ordered AlAs0.75P0.25 (P-43m); PBE+D2; mean atomic volume: 21.9 A^3/atom
ordered VTa0.5Nb0.5O4 (Immm), FM ordering; PBE; density of states N(E) averaged over approximately EF ± 0.4 eV: 0.513 states/eV per atom; near-EF spin polarization: 87.66 %; max. atomic spin moment ms: 1.677 μB
orthorhombic perovskite barium metatitanate; PBEsol; average electronic part of the relative permittivity: 5.614; mean long-wavelength refractive index: 2.369 [lab value: refractive index 2.395 (orthorhombic, at 589 nm, least principal value); BaTiO3 (P4mm): electronic permittivity 5.76 (approximate, square of visible refractive index 2.4)]
FeZnAsCl (Cm), (001) plane strained biaxially by -1.2%; PBE+D3(BJ); mean atomic volume: 22.0 A^3/atom
ordered CuIn0.75Al0.25O2 (P2/m), +0.5% uniaxial strain parallel to [001]; r²SCAN; longest Cu bond length in the first coordination shell: 1.853 Å; avg. transverse strain εT: -0.198 %
gamma-MoNi3, +2.25% [010]/[001] shear strain; RPBE; density of states N(E) averaged over approximately EF ± 0.2 eV: 0.863 states/eV per atom; strain-induced change in total energy: 1.792 meV/atom; σ_shear: 2.019 GPa
TiSi3O8 (P3m1); SevenNet-0 (machine-learned potential); enthalpy of formation: -2.88 eV per atom
ordered MgSn0.5Ge0.5O3 (R3), +2% uniaxial strain parallel to [11-20]; PBE; strain-induced change in total energy: 3.212 meV/atom; stress along the uniaxial loading direction (positive for tension): 4.862 GPa
TaTi3Si2Ge2 (Pmmm); rSCAN; density of states N(E) averaged over approximately EF ± 0.2 eV: 0.548 states/eV per atom
rhombohedral perovskite potassium metaniobate; PBE; unit cell dimension a: 5.730 Å; length of lattice vector c: 7.055 Å; theoretical density: 4.470 g cm⁻³; mean distance to the closest neighbouring atom: 2.069 Å [lab value: KNbO3 (rhombic, Amm2): density 4.64 g/cm³]
1T-hafnium(IV) sulfide, +2% equibiaxial strain in (0001), other strain components zero; PET-OMat-S+D3(BJ) (machine-learned potential); strain-induced change in total energy: 9.038 meV/atom; mean in-plane stress (negative in compression): 3.283 GPa
Zr2Ti3N5 (R-3m), at 4.5 GPa; PBEsol; (V − V0)/V0: -1.551 %